| compound | space group | system | functional | remark | result |
|---|---|---|---|---|---|
| Rh | Fm-3m, no. 225 | random distribution of Zr on the Rh sublattice, c = 5.8/100 per lattice site | PBEsol | - | shortest distance from Zr to the nearest Zr 2.95 Å; shortest distance from Zr to the nearest Rh 2.58 Å; shortest distance from Rh to the nearest Rh 2.59 Å |
| Si42C10O64 model of amorphous silicon oxycarbide containing 9 at.% carbon and no hydrogen | - | reaction Si-C + CH3OH → Si-OCH3 + H-C of one molecule with one Si-C bond, one 1.97 Å Si–C bond chosen for a low-energy product, attacked Si bonded to 3 O + 1 C, leaving C bonded to 4 Si, its other bonds at 100°, 110° and 111° to the reacting bond | r2SCAN+rVV10 | barely checked against measurements; the glass is a bond-switching model; other bonds change too; probably about 0.2 eV too low, to judge by coupled cluster on molecules; the highest of 3 saddles; the H passes by way of another atom; a higher saddle may lie on the way | transition-state energy (relative to the free gas and the empty glass) 0.97 eV; activation barrier (from the molecule's lowest state beside the bond) 1.59 eV |
| threefold-coordinated Ge atom with one dangling bond and three O neighbours, near the interface between GeO2 and Ge(001) | - | 3.7 Å into the amorphous GeO2 from interface 2, total charge 0, reaction: Ge-H + NH3 → Ge-NH2 + H2 | HISS + transition-state theory with a kT/h prefactor | one path at one site in one model; the bonds that change differ from those named; the products have a lower arrangement; not checked against measurements | log10 of the zero-point-corrected reverse rate per second (at 125 °C) -2.4; log10 of the zero-point-corrected reverse rate per second (at 400 °C) 4.1 |
| cubic Y2O3 | Ia-3 | Ni on Y's site, charge 0, spin 1/2, on the Y site with 6 O at a mean 2.28 Å, about Ci symmetry, nucleus: Y with 6 O at 2.23 to 2.34 Å, 3.96 Å from the atom with the most spin, mean of 2 alike | PBEsol on HSE06 geometries | hardly checked against measurements for such a metal; the isotropic part lacks core polarization | isotropic ⁸⁹Y hyperfine coupling a -0.08 MHz; axial ⁸⁹Y hyperfine coupling b (A∥ = a + 2b) 0.04 MHz |
| polar orthorhombic (Pca21) ZrO2 with Ge on 6.25% of the cation sites and Sn on 6.25% of the cation sites | - | stress-free, one quasi-random Zr28Ge2Sn2O64 cell, lowest unconstrained path found for polarization reversal in 32 formula units | HSE06 on r2SCAN+rVV10 geometries | - | calculated band gap (at the transition state) 5.5 eV |
| In-Zn-O in the amorphous phase (In:Zn at. ratio 2:1) | - | In atom (bonded to 5 O; to 6 O without the defect; 3.92 Å from the defect) at an O vacancy holding one H (charge +1; as H on metal; the missing O was bonded to 3 In and 1 Zn; nearest metals In at 1.9 Å, In at 2.3 Å, In at 2.3 Å, Zn at 2.7 Å and In at 3.3 Å) | r2SCAN | such values missed their lab check, which had only other elements; a learned potential made the glass | quadrupole coupling C_Q of ¹¹⁵In -282 MHz; field-gradient asymmetry η 0.84 |
| dried amorphous SiO2, with strained, exposed Si and 1.4 free OH per nm² | - | reaction O-H* + Si2Cl6 → O-Si(SiCl3)Cl2* + HCl (first ligand exchange; SiCl3 = trichlorosilyl), 1.45 nm² surface cell | RPBE//r2SCAN+rVV10 | r2SCAN+rVV10 missed its lab check on barriers; one patch of a glass that a learned potential made | transition-state energy (relative to the separated reactants) 1.57 eV; reverse barrier (from the adsorbed products) 0.62 eV |
| bare (0001)-oriented cobalt surface | - | surface Co atom (bonded to 9 Co, and to Mg of the adsorbate; 0.1 Å below the adsorbate-free surface's top heavy atom; one of 3 alike) beside intact adsorbed MgCp2, surface concentration Γ = 1.19 nm⁻² | r2SCAN+rVV10 | partly dissociated, with a bond stretched by over 18%; at best metastable, as a reacted form is lower | shortest bond length Co-Co 2.35 Å; longest bond length Co-Co 2.51 Å; bond length Co-Mg (to the adsorbate) 2.60 Å |
| hydroxylated bixbyite In2O3(111), with 3.4 bridging OH per nm² | - | reaction O-SnBr3* + H2O → O-SnBr2(OH)* + HBr (co-reactant's ligand exchange; following O-H* + SnBr4 → O-SnBr3* + HBr; the grafted Sn is bonded to one O and one OH of the surface), 1.78 nm² cell | transition-state theory on HSE06-D3(BJ)//r2SCAN+rVV10 | r2SCAN+rVV10 missed its lab check on barriers; a higher saddle may lie on the way; a lower path may exist; the barrier may be largely the molecule's release from another site; the products lie above the transition state | log10 of the rate of crossing the barrier in s⁻¹ (from the gas at 1 Torr, per free site, 200 °C) -2.4; log10 of the rate of crossing the barrier in s⁻¹ (from the gas at 1 Torr, per free site, 300 °C) -1.4; log10 of the rate of crossing the barrier in s⁻¹ (from the gas at 1 Torr, per free site, 400 °C) -0.7; log10 of the rate constant of crossing the barrier in s⁻¹ (from the adsorbed state, 100 °C) -5.8; log10 of the rate constant of crossing the barrier in s⁻¹ (from the adsorbed state, 200 °C) -1.6; log10 of the rate constant of crossing the barrier in s⁻¹ (from the adsorbed state, 300 °C) 1.1 |
| regular Si–O bond in the interfacial region of HfO2 on Si(001) | - | 0.1 Å into the Si from interface 2, the lower (001) face of Si against HfO2, total charge 0, reaction: Si-O + H2 → Si-H + H-O | HSE06 | one path at one site in one model; not checked against measurements | forward barrier 2.34 eV |
| zircon-type ZrSiO4 | - | defect pair of an Y substitutional on Zr and a La substitutional on Zr (Y_{Zr}–La_{Zr}), charge 0, spin 1, about C1 symmetry, nucleus: O with 1 Si at 1.60 Å, 1 Y at 2.29 Å and 1 La at 2.40 Å, 5.61 Å from the atom with the most spin | r2SCAN on HSE06 geometries | the defect's images may have set the spin's place | quadrupole coupling eQVzz/h of ¹⁷O -4.85 MHz; net spin on the atom (in its Voronoi cell) 0.303 electrons |
| bimolecular gas-phase exchange WHBr4 + BH3 → WH2Br3 + BH2Br | - | - | ωB97X-D3(BJ) | - | W-H distance (new bond in the first product) 1.66 Å; W-H Mayer bond order (new bond in the first product) 0.92; Hirshfeld charge on the W in the first product 0.35 e; B-Br distance (new bond in the second product) 1.89 Å; B-Br Mayer bond order (new bond in the second product) 1.34; Hirshfeld charge on the B in the second product 0.15 e |